formula	symmetry	method	remark	result
K2NaInAs2	Ibam	r2SCAN+SOC	The undoped crystal's own electrons and holes change the coefficient by 10 μV/K or more up to 10¹⁸ per cm³ at 900 K, and the second set's often at heavier doping and lower temperature too. Those values hang on the gap, and on giving electrons and holes the same relaxation time. r2SCAN usually makes a gap too narrow. HSE06 gives these bands a gap of 1.37 eV	900 K conductivity-to-relaxation-time ratio (undoped) 0.0052 ×10¹⁸ per Ω m s
tetragonal TaTe4 (tantalum telluride)	P4/mcc	HSE06+SOC	-	300 K conductivity-to-relaxation-time ratio (undoped) 130 ×10¹⁸ per Ω m s; 600 K conductivity-to-relaxation-time ratio (undoped) 130 ×10¹⁸ per Ω m s; 900 K conductivity-to-relaxation-time ratio (undoped) 130 ×10¹⁸ per Ω m s
monoclinic ZnCu2GeTe3S	Cm	r2SCAN+SOC	The undoped crystal's own electrons and holes change the coefficient by 10 μV/K or more up to 10¹⁹ per cm³ at 300 K, up to 10²⁰ at 600 K and up to 10²⁰ at 900 K, and the second set's often at heavier doping and lower temperature too. Those values, of which some even have their sign reversed, hang on the overlap, and on giving electrons and holes the same relaxation time. r2SCAN can close a real gap. HSE06 gives these bands a gap of 0.41 eV	intrinsic electrical conductivity in the most conductive direction divided by the relaxation time at room temperature 2.9 ×10¹⁸ per Ω m s; intrinsic electrical conductivity in the most conductive direction divided by the relaxation time at 600 K 5.1 ×10¹⁸ per Ω m s; intrinsic electrical conductivity in the most conductive direction divided by the relaxation time at 900 K 8.7 ×10¹⁸ per Ω m s; second-highest principal conductivity over scattering time at room temperature without doping 1.5 ×10¹⁸ per Ω m s; second-highest principal conductivity over scattering time at 600 K without doping 3.0 ×10¹⁸ per Ω m s; second-highest principal conductivity over scattering time at 900 K without doping 5.2 ×10¹⁸ per Ω m s
tetragonal Ca2Ba2Sb2S	I4/mmm	r2SCAN+SOC	The undoped crystal's own electrons and holes change the coefficient by 10 μV/K or more up to 10¹⁹ per cm³ at 900 K, and the second set's often at heavier doping and lower temperature too. Those values hang on the gap, and on giving electrons and holes the same relaxation time. r2SCAN usually makes a gap too narrow. HSE06 gives these bands a gap of 0.88 eV	σ_a/τ (undoped, 600 K) 0.0063 ×10¹⁸ per Ω m s; σ_a/τ (undoped, 900 K) 0.11 ×10¹⁸ per Ω m s; undoped conductivity σ along lattice vector c divided by scattering time τ at 600 K 0.0013 ×10¹⁸ per Ω m s; undoped conductivity σ along lattice vector c divided by scattering time τ at 900 K 0.023 ×10¹⁸ per Ω m s
HfTiSe4	P2/m	r2SCAN+SOC	The undoped crystal's own electrons and holes change the coefficient by 10 μV/K or more up to 10¹⁹ per cm³ at 300 K, up to 10²⁰ at 600 K and up to 10²⁰ at 900 K, and the second set's often at heavier doping and lower temperature too. Those values hang on the overlap, and on giving electrons and holes the same relaxation time. r2SCAN can close a real gap. HSE06 gives these bands a gap of 0.27 eV	smallest principal value of intrinsic σ/τ at room temperature 0.97 ×10¹⁸ per Ω m s; smallest principal value of intrinsic σ/τ at 600 K 3.1 ×10¹⁸ per Ω m s; smallest principal value of intrinsic σ/τ at 900 K 6.5 ×10¹⁸ per Ω m s
rhombohedral PtSe2 (platinum selenide)	R-3m	r2SCAN+SOC	The undoped crystal's own electrons and holes change the coefficient by 10 μV/K or more up to 10¹⁹ per cm³ at 600 K and up to 10²⁰ at 900 K, and the second set's often at heavier doping and lower temperature too. Those values, of which some even have their sign reversed, hang on the gap, and on giving electrons and holes the same relaxation time. r2SCAN usually makes a gap too narrow. HSE06 gives these bands a gap of 0.76 eV	σ_a/τ (undoped, 300 K) 0.00077 ×10¹⁸ per Ω m s; σ_a/τ (undoped, 600 K) 0.20 ×10¹⁸ per Ω m s; σ_a/τ (undoped, 900 K) 1.7 ×10¹⁸ per Ω m s; undoped conductivity σ along lattice vector c divided by scattering time τ at room temperature 0.00097 ×10¹⁸ per Ω m s; undoped conductivity σ along lattice vector c divided by scattering time τ at 600 K 0.21 ×10¹⁸ per Ω m s; undoped conductivity σ along lattice vector c divided by scattering time τ at 900 K 1.6 ×10¹⁸ per Ω m s
Ag2ScInO4	P-3m1	r2SCAN+SOC	The undoped crystal's own electrons and holes change the coefficient by 10 μV/K or more up to 10¹⁸ per cm³ at 900 K, and the second set's often at heavier doping and lower temperature too. Those values hang on the gap, and on giving electrons and holes the same relaxation time. r2SCAN usually makes a gap too narrow. HSE06 gives these bands a gap of 2.16 eV	σ_a/τ (undoped, 900 K) 0.0069 ×10¹⁸ per Ω m s; undoped conductivity σ along lattice vector c divided by scattering time τ at 900 K 0.0055 ×10¹⁸ per Ω m s
rhombohedral Bi2S3 (bismuth sulfide)	R-3m	r2SCAN+SOC	The undoped crystal's own electrons and holes change the coefficient by 10 μV/K or more up to 10¹⁹ per cm³ at 600 K and up to 10²⁰ at 900 K, and the second set's often at heavier doping and lower temperature too. Those values, of which some even have their sign reversed, hang on the gap, and on giving electrons and holes the same relaxation time. r2SCAN usually makes a gap too narrow. HSE06 gives these bands a gap of 0.61 eV	σ_a/τ (undoped, 300 K) 0.00088 ×10¹⁸ per Ω m s; σ_a/τ (undoped, 600 K) 0.14 ×10¹⁸ per Ω m s; σ_a/τ (undoped, 900 K) 1.0 ×10¹⁸ per Ω m s; undoped conductivity σ along lattice vector c divided by scattering time τ at room temperature 0.00022 ×10¹⁸ per Ω m s; undoped conductivity σ along lattice vector c divided by scattering time τ at 600 K 0.033 ×10¹⁸ per Ω m s; undoped conductivity σ along lattice vector c divided by scattering time τ at 900 K 0.24 ×10¹⁸ per Ω m s